{"compound": "AlFe₃Ga", "space_group": "R3̄m", "system": "substitutional Cd on the Al site (Cd_Al), Cd doping level: 25%", "method": "DFT (r2SCAN)", "D(E) averaged from about 0.4 eV below to about 0.4 eV above EF [states/eV per atom]": 0.583, "spin polarization near the Fermi level [%]": -43.45, "net spin magnetic moment per cell [Bohr magnetons]": 25.78, "largest atomic spin magnetic moment [Bohr magnetons]": 2.430}
{"compound": "GaSiZr₄", "space_group": "I422", "method": "DFT (PBEsol)", "elastic stiffness coefficient c33 [GPa]": 226.4, "elastic stiffness coefficient c44 [GPa]": 101.1, "νH": 0.240, "aggregate compressional wave velocity VP [km/s]": 5.861, "S-wave velocity of the polycrystalline material [km/s]": 3.426, "Debye temperature (elastic) [K]": 421.9}
{"compound": "LaP₂PdRh(100) slab", "space_group": "P4/nmm", "system": "film thickness 6.3 Å", "method": "hybrid DFT (HSE06)", "D(E) averaged from about 0.2 eV below to about 0.2 eV above EF [states/eV per atom]": 0.415}
{"compound": "MgZnO2", "space_group": "I-42d", "system": "neutral O vacancy, under +0.75% of biaxial strain in the (001) plane, 32-atom cell, from the pure elements", "method": "WC", "remark": "doubtful: it includes the strain energy of another functional's geometry", "defect formation enthalpy ΔHf [eV]": 4.87}
{"compound": "MgS₄Y₈", "space_group": "C2/m", "method": "SG4", "D(E) averaged from about 0.4 eV below to about 0.4 eV above EF [states/eV per atom]": 0.787}
{"compound": "FePtTa₄(101) slab", "space_group": "P4/mcc", "system": "film thickness 7.9 Å", "method": "hybrid DFT (HSE06)", "calculated energy gap [eV]": 0.00}
{"compound": "A15 Nb3Sn", "space_group": "Pm-3n", "system": "Cu substituting for Nb, 1 in 24", "method": "hybrid DFT (HSE06)", "D(E) averaged from about 0.4 eV below to about 0.4 eV above EF [states/eV per atom]": 0.717}
{"compound": "Mg₂O₈Zr₃", "space_group": "C2/m", "system": "substitutional vanadium on the Zr site (site 2 of 2), 1 out of 6", "method": "CAM-B3LYP", "calculated energy of the lowest unoccupied state relative to the highest occupied state [eV]": 6.463, "net spin magnetic moment per cell [Bohr magnetons]": 1, "largest atomic spin magnetic moment [Bohr magnetons]": 0.846}
{"compound": "Hf₃Si(111) slab", "space_group": "Pm3̄m", "system": "film thickness 4.9 Å", "method": "r²SCAN+SOC", "workfunction [eV]": 4.14}
{"compound": "TiTaCo2", "space_group": "P4/mmm", "method": "DFT (r2SCAN)", "a-axis length [Å]": 2.828, "c [Å]": 6.620, "ρ [g/cm³]": 10.87, "average nearest-neighbour interatomic distance [Å]": 2.537, "minimum interatomic distance [Å]": 2.473}
{"compound": "Co₃Ge₂Ru₃Si₄", "space_group": "Amm2", "method": "hybrid DFT (HSE06)", "D(E) averaged from about 0.4 eV below to about 0.4 eV above EF [states/eV per atom]": 0.217, "spin polarization near the Fermi level [%]": 33.22, "largest atomic spin magnetic moment [Bohr magnetons]": 1.394}
{"compound": "Mg2Ir3Sb", "space_group": "P-3m1", "method": "DFT (PBEsol)", "calculated energy gap [eV]": 0.00}
{"compound": "CaO4", "space_group": "P2/m", "method": "DFT (PBEsol)", "D(E) averaged from about 0.2 eV below to about 0.2 eV above EF [states/eV per atom]": 0.881, "Hill shear modulus [GPa]": 21.25, "Hill-averaged Young's modulus [GPa]": 55.05, "νH": 0.296, "aggregate compressional wave velocity VP [km/s]": 5.168, "S-wave velocity of the polycrystalline material [km/s]": 2.784}
{"compound": "AlGa₂Zr(100) slab", "space_group": "I4̄m2", "system": "film thickness 5.8 Å", "method": "DFT (r2SCAN)", "remark": "doubtful: the cell may not be fully relaxed", "workfunction [eV]": 4.10}
{"compound": "Cu₈Mg₃Zr", "space_group": "P3m1", "system": "substitutional Zn on the Cu site (Zn_Cu) (site 1 of 4), 1 out of 24", "method": "DFT (PBEsol)", "substitution energy E_sub [eV]": -0.26}
{"compound": "16H polytype of cadmium diiodide", "space_group": "P6₃mc", "system": "two-dimensional crystal, 3 layers thick", "method": "HSE06+D3", "calculated energy gap [eV]": 3.37, "measured": "bulk CdI2 (phase not stated): band gap = 3.1 eV (bulk)"}